Compound  Space group  Functional  Result
CuTaO3  R-3c  PBEsol  calculated density 8.895 g/cm^3; average nearest-neighbour interatomic distance 1.976 angstrom; a-axis lattice constant 5.163 angstrom; length of lattice vector c 14.19 angstrom; ⟨d⟩ from the Cu site to its 6 NNs 2.416 angstrom
Au<sub>2</sub>GePbSe<sub>4</sub>  I-4, #82  PBEsol  calculated density 7.433 g/cm^3; average nearest-neighbour interatomic distance 2.526 angstrom; a-axis lattice constant 5.915 angstrom; length of lattice vector c 12.64 angstrom; ⟨d⟩ from the Au site to its 4 NNs 2.598 angstrom